{"formula": "CdGeN2", "sg": "Pna21", "case": "start: HSE06", "xc": "G0W0 from HSE06 (with r2SCAN's spin-orbit coupling added)", "least direct gap by G0W0 from HSE06 with spin-orbit coupling [eV]": 2.64, "excess of the least direct gap over the band gap by G0W0 from HSE06 with spin-orbit coupling [eV]": 0.01}